Simulation summary

r2SCAN+rVV10 run on Ga0.75Sc0.25N (wurtzite), O content 6.25% of anion sites, compensating cation vacancies 2.08% of cation sites, fully relaxed, single Ga35Sc12N45O3 SQS finished: average Born effective charge of O perpendicular to the c axis = -2.18 e, mean transverse (Born) effective charge Z*_T of O for displacement and polarization along c = -2.92 e
r2SCAN+rVV10 run on wurtzite ZnO alloyed with Na and Ga at 25% and 25% of the cation sites, respectively, fully relaxed, single Zn24Na12Ga12O48 SQS (remark: the gap is narrow, which makes responses unsure) finished: average Born effective charge of O perpendicular to the c axis = -1.94 e, mean transverse (Born) effective charge Z*_T of O for displacement and polarization along c = -1.99 e
r2SCAN+rVV10 run on Al0.75Sc0.25N (wurtzite), O content 6.25% of anion sites, compensating cation vacancies 2.08% of cation sites, (0001) epitaxial film, +1% biaxial strain, alloy modeled by one Al35Sc12N45O3 SQS finished: average Born effective charge of O perpendicular to the c axis = -2.05 e, mean transverse (Born) effective charge Z*_T of O for displacement and polarization along c = -2.86 e
r2SCAN+rVV10 run on wurtzite GaN carrying Be on the cation sublattice at 4.17% site occupancy and O on the anion sublattice at 4.17% site occupancy, fully relaxed, single Ga46Be2N46O2 SQS finished: average Born effective charge of O perpendicular to the c axis = -2.47 e, mean transverse (Born) effective charge Z*_T of O for displacement and polarization along c = -2.74 e
r2SCAN+rVV10 run on wurtzite ZnO alloyed with Li and Y at 16.7% and 16.7% of the cation sites, respectively, fully relaxed, single Zn32Li8Y8O48 SQS finished: average Born effective charge of O perpendicular to the c axis = -2.10 e, mean transverse (Born) effective charge Z*_T of O for displacement and polarization along c = -2.18 e